First-principles data

When a thin (100)-oriented layer of ordered Cd₀.₅Hg₀.₅S (thickness ≈ 10 Å, indexed as {110} in the underlying cubic cell, Se substituted for the outermost S) is calculated with DFT-LDA, the valence band maximum below the vacuum level is 5.5 eV. When Ca2Zn3In [Cm] is calculated with r2SCAN meta-GGA, the electronic density of states near the Fermi level (within about 0.2 eV) is 0.436 states/eV per atom. We ran r2SCAN+rVV10 on Ba₂LaN₂ [C2/m] and found that its electronic density of states near the Fermi level (within about 0.4 eV) is 0.310 states/eV per atom. When Na2ZrCl6 [R-3] is calculated with DFT-LDA (remark: doubtful), the electron effective mass m* is 2.96 m0. When Ag on the Ir site (Ag_{Ir}) in MnIrPt₂ [P4/mmm] (1 in every 8 substituted) is calculated with r2SCAN meta-GGA, the electronic density of states near the Fermi level (within about 0.4 eV) is 0.731 states/eV per atom, the spin polarization around the Fermi energy is 1.29 %, the total spin magnetic moment of the cell is 0.647 μ_B and the largest single-site spin moment (m_max) is 3.923 μ_B. When S on the O site (S_{O}) (6-fold site) in Cs₂CaCd₂O₄ [C2/m] (1 in every 12 substituted) is calculated with HSE06 hybrid DFT, the lattice parameter a is 14.22 Å, the lattice parameter b is 3.832 Å, the length of lattice vector c is 9.714 Å, the average distance from the dopant site to its nearest neighbor is 2.397 Å and the relative change in volume per atom is 5.585 %. When HP3-silicon disulfide is calculated with HSE06 hybrid DFT, the Hill shear modulus is 21.15 GPa, the aggregate Young's modulus Y (VRH) is 50.74 GPa, the single-crystal elastic constant C11 is 56.61 GPa, the single-crystal elastic constant C12 is -2.85 GPa, the single-crystal elastic constant C13 is 26.27 GPa and the single-crystal elastic constant C33 is 52.34 GPa. When Cl on the Se site (Cl_{Se}) (site 2 of 4) in TiHf₂TaSe₈ [P2/m] (1 in every 16 substituted) is calculated with r2SCAN+D3(BJ) (remark: doubtful: a reported test of magnetic order or of stability may not show what is said of it), the electronic density of states near the Fermi level (within about 0.4 eV) is 0.282 states/eV per atom. We ran r2SCAN+D3(BJ)-ATM on TlTaSe₃ (001) [Pnma] (t_film = 22.1 Å) and found that its valence band maximum below the vacuum level is 5.3 eV. When a neutral Cu vacancy defect (Vac_{Cu}) (7-fold site) in MgCuAs [P3m1] (54-atom supercell, referenced to the pure elements) is calculated with r2SCAN meta-GGA, the defect formation energy is -0.7 eV. When the (010) surface of WV2IrO8 [Imm2] (9.9 Å film) is calculated with r2SCAN meta-GGA, the net spin moment is 0.2 μB/atom. We ran HSE06 hybrid DFT on a thin (10-10)-oriented layer of Ca₂Cu₃ (t ≈ 11 Å, outermost Ca atoms replaced with Li) (remark: doubtful) and found that its electronic density of states near the Fermi level (within about 0.2 eV) is 0.516 states/eV per atom. When Ti₂AgCu₃ (11-20) [P3m1] (t_film = 8.1 Å) is calculated with DFT (PBEsol), the electron work function is 4.0 eV. When Ge on the P site (Ge_{P}) in Zn₂Si₂PAs₃ [C2] (1 in every 4 substituted) is calculated with HSE06 hybrid DFT, the substitutional energy is 1.9 eV. When Bi2TeO5 [Aem2] is calculated with HSE06+D3(BJ) (remark: doubtful: it includes the strain energy of another functional's geometry), the ΔHf is -1.2 eV/atom. We ran mBEEF on Ga₃AlBAs₅ (010) [Cm] (t_film = 3.9 Å) and found that its CBM depth below vacuum is 3.8 eV. When YCr₂O₆ (11-20) [P-31m] (t_film = 9.8 Å) is calculated with HSE12s, the valence band maximum below the vacuum level is 7.7 eV. When As on the O site (As_{O}) (site 1 of 2) in tritin tetroxide [P2₁/c] (1 in every 16 substituted) is calculated with DFT-LDA (remark: doubtful: it includes the strain energy of another functional's geometry), the substitutional energy is 5.6 eV. When the (100) surface of Ag4Zn5 [I4/mmm] (8.2 Å film) is calculated with r2SCAN+SOC, the electronic density of states near the Fermi level (within about 0.2 eV) is 0.317 states/eV per atom. When Pb₃SeTe₂ (010) [Pmmn] (t_film = 12.7 Å) is calculated with HSE12, the calculated bandgap energy is 1.6 eV. We ran DFT (PBEsol) on the (001) surface of V3Zn2N [P4132] (8.1 Å film) and found that its E_surf is 3.0 J/m^2. We ran vdW-DF-C09 on the (0001) surface of Nb3Se4 [P63/m] (3.4 Å film) and found that its electron work function is 4.4 eV. When P on the C site (P_{C}) in Si₄CGe₃ [I-42m] (1 in every 8 substituted) is calculated with HSE06 hybrid DFT (remark: doubtful: it includes the strain energy of another functional's geometry), the substitutional energy is -0.2 eV. We ran DFT (PBEsol) on ZrIrSi (100) [Pnma] (t_film = 6.5 Å) and found that its calculated bandgap energy is 0.0 eV. Experimentally, bulk ZrIrSi (C37 (Co2Si type), Pnma) has a band gap of 0 eV (a metal, no gap).